Simulation summary

Task: estimate the DFT (PBEsol) result for Fe5Pd (P2/m).
Answer: polycrystalline longitudinal elastic wave velocity v$_l$ 5.821 km s⁻¹, speed of sound (shear waves, polycrystal) 2.940 km s⁻¹ and Debye temperature from elastic wave velocities 429.1 K

Task: estimate the DFT (PBEsol) result for ordered In$_{0.5}$Ga$_{0.5}$Sb (Pmc2$_1$).
Answer: cell volume per atom 31.5 Å³ per atom

Task: estimate the DFT (PBEsol) result for Ti at the Zr position in Zr$_2$IrCo (P4/mmm) (1 in every 16 substituted) (remark: not the ground state).
Answer: density of electronic states g(E) within roughly 0.4 eV on either side of the Fermi level 0.915 states/eV per atom, electron spin polarization in an energy window around E$_F$ -1.05 %, total spin moment per cell 9.664 Bohr magnetons and largest local spin magnetic moment μ$_{spin}$ 1.144 Bohr magnetons

Q: What does DFT (PBEsol) give for a (100)-oriented surface of CsNa$_2$CuS$_2$ (I4/mmm) (9.9 Å thick)?
A: The EA is 2.13 eV.

Q: What does DFT (PBEsol) give for a neutral missing Li atom in a sheet of LiSnBr$_3$ (relative to the pure elements, supercell of 20 atoms) (remark: doubtful)?
A: The defect formation energy is 3.16 eV.

Task: estimate the DFT (PBEsol) result for Ge$_5$Te$_6$ (C2/m) (remark: without LO-TO splitting).
Answer: highest-frequency Γ mode without LO–TO splitting 178 1/cm

Task: estimate the r2SCAN+D3(BJ) result for Sb at the S position (site 5 of 8) in Sn$_3$Pt$_2$S$_8$Se$_2$ (P3m1) (1 in every 24 substituted).
Answer: length of lattice vector a 3.675 Å, lattice constant c 28.02 Å, average distance from the dopant site to its 3 nearest neighbors 2.596 Å and volume change per atom 0.074 %

Q: What does PET-OMat-S+D3(BJ) (machine-learned potential) give for Sb$_2$SSe$_2$ (Cm)?
A: The modulus of rigidity (Hill average) is 17.51 GPa, the VRH Young's modulus is 45.45 GPa and the ν$_H$ is 0.298.